Simulation summary

LaCuSbCl (space group R3m, no. 160) | PBEsol0 | calculated E_g (direct): 2.906 eV